Simulation summary

a-SiO2 terminated by OH at an areal density of 4.1 nm⁻², band of the C-H stretch of CH bonded to two C and Hf (5 modes per cell) at the reacting site before the step O-H* + O-Hf(C5H5)(NMe2)2* → (O)2Hf(C5H5)(NMe2)* + HNMe2 (earlier: HfCp(NMe2)3 binds at O-H and loses NMe2 as HNMe2), 1.5 nm² cell
functional: r2SCAN+rVV10
remark: one small patch, and a learned potential made the glass
mean bond length ⟨r⟩ of the stretching bonds: 1.081 Å
longitudinal Cartesian force constant between the bonded atoms: 33.6 eV/Å²

otherwise hydrogen-saturated 2×1 silicon (001) surface, band of the Ge-C stretch of CH3 bonded to Ge (one mode per cell) at the reacting site after the step SiH3CH3(g) → SiH3* + CH3* (at neighbouring atoms of two dimers in one row (bare Ge and bare Ge)), 2.4 nm² cell
functional: rev-vdW-DF2
remark: the product may have lower forms
mean bond length ⟨r⟩ of the stretching bonds: 1.983 Å